First-principles data

We ran r2SCAN meta-GGA on MnSnSe3 [R3, No. 146] ([0001] axis strained uniaxially by -1%) and found that its calculated Eg is 0.0 eV.
We ran HSE06@PBE on InSbOF5 [C2/m, No. 12] and found that its calculated Eg is 1.3 eV.